Computed values

## 2-manganese tetraphosphide
HSEsol results
formation energy: -0.3 eV atom⁻¹

## orthorhombic Ni4B3
LAK results
formation energy: -0.2 eV atom⁻¹
measured: formation enthalpy -179.1 kJ/mol (orthorhombic, 298 K)

## hexagonal gallium(III) nitride
DFT (r2SCAN) results
lattice constant a: 3.182 Å
measured: a = 3.189, c = 5.186 Å (wurtzite, single crystal, 5e+19 carriers per cm³, 298 K, high-pressure grown platelets)

## B1 cadmium(II) oxide
DFT (PBE) results
lattice constant a: 4.767 Å
measured: a = 4.69 Å (sodium chloride structure, 298 K)